First-principles data

Ru2HgRbO8 in C2/m, no. 12 by r²SCAN → electron effective mass 5.60 m_e
La2Ti2O5S2 in I4/mmm by r²SCAN → electron effective mass 0.94 m_e
PtCaO3 in R-3, no. 148 by r²SCAN → electron effective mass 3.60 m_e
Ta4TiBa3O15 in Pc, no. 7 by r²SCAN → electron effective mass 0.91 m_e
Zn2PbCs2Te4 in C2/m, no. 12 by r²SCAN+rVV10 → electron effective mass 0.35 m_e
AlInS3 in P6_1, no. 169 by r²SCAN → electron effective mass 0.77 m_e
K2BaN4O8 in C2/m, no. 12 by r²SCAN → electron effective mass 30.00 m_e
LaAuSe2 in Pbcm by r²SCAN+rVV10 → electron effective mass 0.32 m_e
C16H18N2O3S in P-1, no. 2 by r²SCAN+rVV10 → electron effective mass 6.20 m_e
C7H3Br2NO in P-1, no. 2 by r²SCAN+rVV10 → electron effective mass 6.60 m_e
Ba8Ga10O5(BO3)12 in P-1 by r²SCAN → electron effective mass 0.54 m_e
LiPrW2O8 in P-1 by r²SCAN → electron effective mass 6.30 m_e
BiPbO2Cl in Cmcm, no. 63 by r²SCAN → electron effective mass 0.35 m_e
ULi3S4 in P2/c, no. 13 by r²SCAN → electron effective mass 36.00 m_e
BaCs2I2Cl2 in I4/mmm, no. 139 by r²SCAN+rVV10 → electron effective mass 0.38 m_e
PtSiS in P2_13, no. 198 by r²SCAN → electron effective mass 1.40 m_e